With r²SCAN+D3(BJ), we obtain for the (11-20) surface of Cd3Zn2S2Se3 in R3m (6.1 Å film) (remark: doubtful: it includes the strain energy of another functional's geometry) a surface energy of 0.52 J/m². With DFT (r2SCAN), we obtain for the (110) surface of Ti4CuGa5 in P4/m (17.5 Å film) a surface energy of 2.12 J/m². Calculations on the Pt2Pd7(11-20) surface in P-31m (thickness t = 4.8 Å) with HISS (remark: doubtful: it includes the strain energy of another functional's geometry) yield a surface energy of 1.61 J/m². Calculations on the InSn(11-20) surface in P-6m2 (thickness t = 19.4 Å) with rVV10 (remark: doubtful: it includes the strain energy of another functional's geometry) yield a surface energy of 0.57 J/m². Calculations on the TiNb2Ru3(10-10) surface in P-3m1 (thickness t = 11.4 Å) with SevenNet-0 (machine-learned potential) yield a surface energy of 1.71 J/m². With DFT (LDA), we obtain for the (100) surface of CaRhIrSn2 in P4/nmm (4.4 Å film) (remark: doubtful: it includes the strain energy of another functional's geometry) a surface energy of 1.13 J/m². Calculations on the Au8Ga2Sb(110) surface in C2/m (thickness t = 11.2 Å) with hybrid DFT (HSE06) (remark: doubtful: it includes the strain energy of another functional's geometry) yield a surface energy of 0.53 J/m². With MACE-MPA-0 (machine-learned potential), we obtain for the (110) surface of MgTb in Pm-3m (8.0 Å film) a surface energy of 0.83 J/m². With hybrid DFT (HSE06), we obtain for the MgB2C2(001) surface in Pnnm (thickness t = 6.9 Å) a surface energy of 2.75 J/m². When Ag (Fm-3m) is measured, the mean surface energy is 1.13 J/m² (solid-vapor interface). With mBEEF, we obtain for the (311) surface of Ag in Fm-3m (9.8 Å film) (remark: doubtful: it includes the strain energy of another functional's geometry) a surface energy of 0.79 J/m². With WC, we obtain for the (010) surface of Ba3Cu2O5 in Immm (4.0 Å film) (remark: doubtful: it includes the strain energy of another functional's geometry) a surface energy of 0.85 J/m². With PET-OMat-S (machine-learned potential), we obtain for the Pb3S2I2(001) surface in C2/m (thickness t = 16.2 Å) a surface energy of 0.03 J/m². Calculations on the (100) surface of KAgSe in P4/nmm (17.8 Å film) with hybrid DFT (HSE06) yield a surface energy of 0.33 J/m². With optPBE-vdW, we obtain for the HgZn4S3Te2(010) surface in Cm (thickness t = 8.1 Å) (remark: doubtful: it includes the strain energy of another functional's geometry) a surface energy of 0.35 J/m². With HSE03, we obtain for the (010) surface of NaO3 in Imm2 (10.8 Å film) (remark: doubtful: it includes the strain energy of another functional's geometry) a surface energy of 0.53 J/m². Calculations on the VCrFe2(110) surface in F-43m (thickness t = 8.0 Å) with SOGGA (remark: doubtful: it includes the strain energy of another functional's geometry) yield a surface energy of 3.22 J/m².